According to HSE, niobium palladium germanide (NbPdGe) in No. 139 has a formation energy of -0.54 eV/atom. According to r²SCAN, Pd4Sn intermetallic in No. 65 has a formation energy of -0.28 eV/atom. At the BEEF-vdW level, beryllium thallium aluminum selenide (BeTlAlSe4) in No. 82 shows a formation energy of -0.57 eV/atom. At the r²SCAN level, titanium lead silicide (Ti10PbSi) in No. 12 shows a formation energy of -0.16 eV/atom. At the SOGGA level, chromium boride (CrB4) in No. 58 shows a formation energy of -0.38 eV/atom. According to SevenNet-0 (machine-learned potential), La2Al3Ga intermetallic in No. 25 has a formation energy of -0.55 eV/atom. At the HSE level, InGa2AsSb2 in No. 156 shows a formation energy of -0.23 eV/atom. According to mBEEF, potassium cobalt sulfide (KCoS2) in No. 160 has a formation energy of -0.80 eV/atom. According to AM05, Sr4TeSe3 in No. 166 (remark: doubtful: it includes the strain energy of another functional's geometry) has a formation energy of -1.94 eV/atom. According to LDA+SOC, Mo5Ru intermetallic in No. 123 (remark: doubtful: it includes the strain energy of another functional's geometry) has a formation energy of 0.13 eV/atom. According to HSE, Ta2AuAl intermetallic in No. 139 has a formation energy of -0.28 eV/atom. According to r²SCAN, silver gold zinc chloride (AgAuZnCl4) in No. 82 has a formation energy of -0.74 eV/atom.